DFT results

PtPdRb<sub>2</sub>O<sub>4</sub> [#38]; r2SCAN; a 5.982 Å; cell length b 4.785 Å; lattice constant c 12.02 Å; ρ<sub>calc</sub> 5.180 g/cm³; mean nearest-neighbour distance 2.178 Å; minimum nearest-neighbour distance 1.957 Å